vacancy-compensated Tb-doped Pca2₁ Hf0.5Zr0.5O2, Tb on 18.8% of cation sites and vacancies on 4.69% of O sites, zero stress, one Hf13Zr13Tb6O61 SQS supercell, best unconstrained minimum-energy path found for switching 32 f.u. by HSE06 on r²SCAN+rVV10 geometries (remark: the polar phase is strongly distorted; a more distorted form of the stress-free polar phase is lower; 4f levels left out) → calculated E_gap (at the transition state) 4.60 eV